crystal, space group, system, functional, remark, result
reaction 2 MoOF4(g) + B2H6(g) → Mo(s) + MoO2F2(g) + 2 BF3(g) + 3 H2(g), -, -, CCSD(T) with measured sublimation enthalpies, -, ΔH_rxn(298 K) -6.92 eV
one Bi atom on free-standing monolayer 1H-MoSe2 with one Se vacancy in the upper face, -, -, rev-vdW-DF2 on r2SCAN+rVV10 geometries, the same calculation in r2SCAN+rVV10 missed its lab check; the saddle is unconfirmed, transition-state energy for penetration relative to the free atom 3.46 eV; energy relative to an adatom on the pristine sheet at the transition state for passing through 3.85 eV
Si-doped antipolar orthorhombic Pbca Hf0.5Zr0.5O2 with 6.25% of the cation sites occupied by Si, -, "clamped to the polar phase's (001) plane at -2% biaxial strain, in its own lowest orientation, one quasi-random Hf15Zr15Si2O64 cell", r2SCAN+rVV10, -, average effective coordination number of Si 4.7; average length of bonds to Si 1.758 Å; average effective coordination number of Hf 6.7; average length of bonds to Hf 2.124 Å; average effective coordination number of Zr 6.7; average length of bonds to Zr 2.136 Å
rock salt GaN with Zn on 6.25% of the cation sites and Mo on 2.08% of the cation sites, -, "stress-free, one quasi-random Ga44Zn3MoN48 cell", HSE06 on r2SCAN+rVV10 geometries, the same calculation in r2SCAN+rVV10 missed its lab check, energy relative to the wurtzite phase 883.3 meV per formula unit
the aqueous equilibrium [MoO4]²⁻ + C2H5NO2 ⇌ [MoO3(C2H4NO2)(OH)]²⁻, -, "ligand, in any protonation state: glycinate", PBE0-D3(BJ)/SMD//B3LYP-D4 with 12 explicit outer waters, "not checked against measurements, and ωB97M-V/SMD's mean absolute error on binding constants is 1.8 log units", common logarithm of the reaction equilibrium constant at 25 °C -8.7
solid In(C5H15N2Si)3 (C5H15N2Si has SMILES CN(C)[N-][Si](C)(C)C), -, "molecular crystal, space group P-1, 4 formula units per primitive cell", rev-vdW-DF2, -, In-N bond length (avg.) 2.135 Å; closest intermolecular H···H contact 2.06 Å; closest intermolecular N···H contact 2.67 Å; closest intermolecular C···H contact 2.88 Å
SiHBr(a) → SiBr(a) + H(a) on the W(110) facet, -, -, optB88-vdW//rev-vdW-DF2, not checked against measurements, ΔE_r (each adsorbed species calculated separately) -0.49 eV
the gas-phase dissociative ionization e⁻ + ZrHCl → ZrH + Cl⁺ + 2 e⁻, -, -, ωB97M-V//ωB97X-D3(BJ), not checked against measurements; a ground state's spin is unsure, 0 K thermochemical limit for the reaction 18.26 eV
amorphous InGaZnO4 of low density (5.53 g/cm³), -, "O atom (bonded to 3 In and 1 Ga at 1.83 to 2.48 Å), defect-free, quenched sample 8", r2SCAN, such values missed their lab check; a learned potential made the glass, ¹⁷O NMR quadrupolar coupling parameter C_Q -2.58 MHz; quadrupolar asymmetry parameter η_Q 0.32
the reaction SiCl2OC(CH3)(CHC(CH3)(O))* → acac* + SiCl2* on Si-terminated PtSi(011) (axes b < a < c), -, acac: acetylacetonate, harmonic transition-state theory on rev-vdW-DF2, "this method missed its lab check on barriers; the barrier may be far too high, as the path may not begin at the reactant's lowest pose", "lg(k_fwd/s⁻¹) at 200 °C -1.9; lg(k_fwd/s⁻¹) at 300 °C 0.9; lg(k_fwd/s⁻¹) at 400 °C 2.9; log10(k_rev/s⁻¹) at 300 °C, per site at unit coverages 6.0"
cubic indium monoarsenide, #216, "undissociated screw dislocation, Burgers vector 1/2⟨110⟩, line along ⟨110⟩, core structure: glide set, reconstructed with a double period, dipole array with cores 21 Å apart", r2SCAN, not checked against measurements, minimum In-As bond length in the core 2.60 Å; maximum In–As bond length at the dislocation core 2.79 Å; d(As-As) at the dislocation core 2.54 Å; d(In-In) at the dislocation core 2.95 Å
5-layer stack of MoS2 in AbA CaC AbA BcB CbC stacking, -, "sites lettered from the bottom, anions in capitals", LDA, not checked against measurements, site-averaged electrostatic potential difference φ_2 − φ_1 (layers indexed bottom to top) 94.4 mV; site-averaged electrostatic potential difference φ_3 − φ_2 (layers indexed bottom to top) -81.2 mV; site-averaged electrostatic potential difference φ_4 − φ_3 (layers indexed bottom to top) -83.1 mV; site-averaged electrostatic potential difference φ_5 − φ_4 (layers indexed bottom to top) -15.4 mV
(110) 180° domain wall in orthorhombic Pca21 Zr0.75Hf0.25O2, -, "a twin that exchanges a and b, by the operation (b,-a,-c), cations ordered with one Hf in each 12-atom cell", PBEsol, not checked against measurements, "polarization change across the domain wall, O staying in its cation tetrahedron 108.9 μC/cm²"
quartz (silicon(IV) oxide), #154, "pair made of a H interstitial defect and a F atom occupying an O lattice site, charge +1, spin 1/2, about C1 symmetry, nucleus: Si with 3 O at 1.57 to 1.59 Å and 1 F at 1.79 Å, 1.98 Å from the atom with the most spin", r2SCAN on HSE06 geometries, this charge is never the stable one, integrated spin magnetization in the atom's Voronoi volume 0.012 electrons
bare TiN(100), -, "tricarbonyl(1,3-cyclohexadiene)ruthenium adsorbed on a full inhibitor layer of butanethiol (bound by BuSH → C4H9S* + ½ H2; 5.6 per nm²), 1.78 nm² cell", r2SCAN+rVV10, its electronic state is in doubt; the reference layer relaxed to a lower form, "d(Ru_mol···H_inh), shortest 3.22 Å; precursor Ru height relative to the top of the undisturbed layer (highest heavy atom) 3.8 Å; net Bader charge on the adsorbed molecule 0.00 e"
2H-MoSe2 (P63/mmc) with As on 1.56% of the Se sites (5.0×10²⁰ cm⁻³), -, "bulk layered crystal, periodic array of neutral dopants, at the undoped r2SCAN+rVV10 lattice, no spin-orbit coupling", r2SCAN on r2SCAN+rVV10 geometries, the same calculation in HSE06 missed its lab check; the sampled k-points may miss some valleys, optical effective mass for the same hole doping modelled by a uniform neutralising background instead of dopants 1.00 m₀; unscreened plasma energy of the undoped host at the same hole concentration with a jellium background 0.834 eV
substitutional Mo at the Co site 4.1 Å below the Al/Co-terminated CoAl(110) surface, -, -, rev-vdW-DF2, -, Δz of Mo from the topmost clean-surface atoms (positive outward) -4.07 Å; off-center displacement of Mo 0.07 Å; shortest Mo–Al distance 2.53 Å; shortest Mo–Co distance 2.83 Å; Bader charge on Mo -1.95 e; Δr_max (host atoms) 0.15 Å
H-covered 4H-SiC(11-20), -, "reaction SiHCl(g) + H* → SiH2Cl* (insertion in a surface bond) at a surface Si atom, 1.07 nm² cell", r2SCAN+rVV10, -, d(Si–Si) at the TS (bond formed) 2.40 Å; d(Si–H) at the TS (bond formed) 1.61 Å; TS bond length of the Si–H bond that is cleaved 1.82 Å; lower bound on the magnitude of the imaginary frequency at the transition state 355 cm⁻¹
single Bi atom on freestanding 1H-phase MoS2 monolayer with two S vacancies on opposite faces at nearest sites, -, "where it lands, in a periodic sheet of 79 atoms", r2SCAN+rVV10, -, highest occupied level relative to vacuum on the atom side -5.66 eV; E_LUMO vs. vacuum level on the side with the atom -5.29 eV
the reaction ZnF* + H* → Zn* + HF* on Ir(111), -, -, RPBE//rev-vdW-DF2, "the saddle is only one stage's, and another may be higher; DFT didn't follow the whole path", transition-state energy relative to the separately adsorbed reactants 0.94 eV
zinc monoxide, -, "O vacancy defect, charge +1, spin 1/2, about C3v symmetry, nucleus: O with 4 Zn at 1.92 to 2.01 Å, 3.25 Å from the atom with the most spin, mean of 9 alike", DD-PBE0 on HSE06 geometries, this charge is never the stable one, ¹⁷O isotropic hyperfine coupling constant -14.4 MHz; A_dip(¹⁷O) (A∥ = A_iso + 2A_dip) -3.71 MHz; eQV_zz/h at the ¹⁷O nucleus -0.86 MHz; integrated spin magnetization in the atom's Voronoi volume 0.024 electrons
amorphous InZnO_x (In/Zn = 1/2), -, "Zn atom (bonded to 4 O at 1.91 to 2.12 Å), defect-free, quenched sample 2", r2SCAN with semicore states, such values missed their lab check; a learned potential made the glass, ⁶⁷Zn NQCC (C_Q) 15.5 MHz
"Cu2O(100) with 5.6 bridging OH per nm² (a model of copper's native oxide), carrying the product of Mo(CO)6 → Mo(CO)5* + CO", -, "reaction Mo(CO)5* + H2 → Mo(CO)4(H2)* + CO, 1.43 nm² cell", r2SCAN+rVV10, not checked against measurements, "E(adsorbed products) − E(separated reactants) 0.73 eV; energy of the separated products relative to the separated reactants 1.11 eV; byproduct desorption energy, E_des 0.38 eV"
O2 adsorbed on Co(0001), -, -, optB88-vdW//rev-vdW-DF2, "the same calculation in rev-vdW-DF2 missed its lab check; some starts fell apart, so it may be short-lived", binding energy to the surface (negative if bound) -0.87 eV; ΔE_f [H2O(g)/H2(g) reference] 3.90 eV